First-principles data

formula & space group & case & method & average Rh 3d5/2 core-electron binding energy (CEBE) in the core-hole approach [eV] & largest Rh 3d5/2 core-level shift between any two sites [eV] \\
\hline
antifluorite dirhodium phosphide & - & element: Rh & r²SCAN, with a core hole & 307.22 & 0.00 \\
NaRh2P2 & I4/mmm, No. 139 & element: Rh & r²SCAN, with a core hole & 308.09 & 0.00 \\
BaRh & Cmcm, No. 63 & element: Rh & r²SCAN, with a core hole & 306.37 & 0.00 \\